Simulation summary

* Zr3W in Pm-3n, cubic: PBEsol electronic density of states near the Fermi level (within about 0.2 eV) 1.464 states/eV per atom
* CaYPt2 in P4/mmm, +0.75% uniaxial strain along [001]: r2SCAN electronic density of states near the Fermi level (within about 0.2 eV) 0.418 states/eV per atom, elastic strain energy 0.386 meV atom⁻¹, axial stress under uniaxial loading (tensile positive) 0.677 GPa
* Sr2GaSi3 in Pmm2, orthorhombic: mBEEF electronic density of states near the Fermi level (within about 0.2 eV) 0.412 states/eV per atom
* Ru4PtAl5 in P4/mmm, tetragonal, lattice fixed to that of Co4PtAl5: PBEsol electronic density of states near the Fermi level (within about 0.2 eV) 0.501 states/eV per atom